Calculated properties

formula  case  theory  remark  energy of dissociation at 0 K [eV]
gas-phase dissociation (CF3)2CHOH⁻ (rearranged) → CF3CHOH + CF3⁻  parent molecule: hexafluoroisopropanol  ωB97M-V//ωB97X-D3(BJ)  not checked against measurements  2.16
unimolecular gas-phase decomposition of the rearranged RhH3 monocation to RhH2 + H⁺  -  ωB97M-V//ωB97X-D3(BJ)  not checked against measurements  7.87
dissociation of VO(NH2)2⁻ into V(NH2)2⁻ and O in the gas phase  -  ωB97M-V//ωB97X-D3(BJ)  not checked against measurements; unsure, as CCSD(T) disagrees; a ground state's spin is unsure  7.08
unimolecular gas-phase decomposition of the rearranged Hf(O)H2 monocation to HfH2 + O⁺  -  ωB97M-V//ωB97X-D3(BJ)  not checked against measurements; spin-contaminated  14.24
gas-phase dissociation CaMe2⁻ → CaMe + CH3⁻  -  ωB97M-V//ωB97X-D3(BJ)  not checked against measurements  2.71
the gas-phase dissociation SiFI⁻ → SiF⁻ + I  -  ωB97M-V//ωB97X-D3(BJ)  not checked against measurements  3.41
gas-phase dissociation ZnPh⁺ → Zn + Ph⁺  -  ωB97M-V//ωB97X-D3(BJ)  not checked against measurements  2.01
gas-phase dissociation MoF5(NHtBu)⁻ → MoF5 + NHtBu⁻  -  ωB97M-V//ωB97X-D3(BJ)  not checked against measurements  4.92
gas-phase dissociation SiH3OO⁻ (rearranged) → SiH3O + O⁻  parent molecule: silylperoxyl radical  ωB97M-V//ωB97X-D3(BJ)  not checked against measurements  3.81
dissociation of SiOF(OH)⁻ into SiF(OH)⁻ and O in the gas phase  -  ωB97M-V//ωB97X-D3(BJ)  not checked against measurements  6.48
gas-phase dissociation C2Cl4⁻ → CCl2⁻ + CCl2  parent molecule: tetrachloroethylene  ωB97M-V//ωB97X-D3(BJ)  not checked against measurements  3.88
the gas-phase dissociation NI3⁻ → NI2 + I⁻  -  ωB97M-V//ωB97X-D3(BJ)  not checked against measurements  0.49
gas-phase dissociation SiH(OEt)3⁺ → Si(OEt)3⁺ + H  -  ωB97M-V//ωB97X-D3(BJ)  not checked against measurements  0.38
gas-phase dissociation GaCl2(NMe3)⁺ → GaCl(NMe3) + Cl⁺  -  ωB97M-V//ωB97X-D3(BJ)  not checked against measurements  9.30
gas-phase dissociation Ru(allyl)I⁺ → Ru(allyl) + I⁺  -  ωB97M-V//ωB97X-D3(BJ)  not checked against measurements; includes a large, rough spin-orbit shift; a ground state's spin is unsure  5.37
Cl loss from MgCl(NH2)⁺ to give Mg(NH2)⁺ in the gas phase  -  ωB97M-V//ωB97X-D3(BJ)  not checked against measurements  2.96
gas-phase dissociation GaMe2(NSi2H6)⁺ → GaMe(NSi2H6) + CH3⁺  -  ωB97M-V//ωB97X-D3(BJ)  not checked against measurements  4.45
gas-phase dissociation AlMe2(SiH3)⁺ → AlMe2⁺ + SiH3  -  ωB97M-V//ωB97X-D3(BJ)  not checked against measurements  0.73
gas-phase dissociation N2H2⁺ → NH⁺ + NH  parent molecule: diazene  ωB97M-V//ωB97X-D3(BJ)  not checked against measurements; a ground state's spin is unsure  9.16
the gas-phase dissociation RhCp(CO)2⁻ → Rh(CO)2 + Cp⁻  -  ωB97M-V//ωB97X-D3(BJ)  not checked against measurements  2.40
Co(SiCl3)(CO)3⁺ + CO dissociation channel of isolated Co(SiCl3)(CO)4⁺  -  ωB97M-V//ωB97X-D3(BJ)  not checked against measurements; far from the other functionals; the double hybrid and the other functionals disagree  0.76
GaCl2⁺ + AsH3 dissociation channel of isolated GaCl2(AsH3)⁺  -  ωB97M-V//ωB97X-D3(BJ)  not checked against measurements  1.67
gas-phase dissociation MoCp(allyl)(CO)2⁻ (rearranged) → Mo(allyl)(CO)2 + Cp⁻  -  ωB97M-V//ωB97X-D3(BJ)  not checked against measurements; a ground state's spin is unsure  3.33
gas-phase dissociation Mn(MeCp)(CO)2⁺ → Mn(CO)2 + MeCp⁺  -  ωB97M-V//ωB97X-D3(BJ)  not checked against measurements; a ground state's spin is unsure  5.26
gas-phase dissociation BMe2(AsH3)⁻ (rearranged) → BMe2⁻ + AsH3  -  ωB97M-V//ωB97X-D3(BJ)  not checked against measurements  3.90
the gas-phase dissociation ZrCl3(NHtBu)⁺ → ZrCl2(NHtBu)⁺ (rearranged) + Cl  -  ωB97M-V//ωB97X-D3(BJ)  not checked against measurements  2.84
gas-phase dissociation Cu(dmap)⁺ → Cu⁺ + dmap  dmap: 1-dimethylamino-2-propoxo  ωB97M-V//ωB97X-D3(BJ)  not checked against measurements  3.77
gas-phase dissociation ZrCpMe2⁺ → ZrCpMe + CH3⁺  -  ωB97M-V//ωB97X-D3(BJ)  not checked against measurements  6.86
the gas-phase dissociation Co(MeCp)(CO)2⁺ → Co(CO)2⁺ + MeCp  -  ωB97M-V//ωB97X-D3(BJ)  not checked against measurements; the double hybrid and the other functionals disagree  3.24
dissociation of TeCl(SH)⁺ into TeCl and SH⁺ in the gas phase  -  ωB97M-V//ωB97X-D3(BJ)  not checked against measurements  3.97
the gas-phase dissociation RuH2(CO)4⁻ → RuH(CO)4⁻ + H  -  ωB97M-V//ωB97X-D3(BJ)  not checked against measurements; far from the other functionals  0.91
gas-phase dissociation Ti(OMe)3(SMe)⁻ → Ti(OMe)2(SMe) + OCH3⁻  -  ωB97M-V//ωB97X-D3(BJ)  not checked against measurements  3.49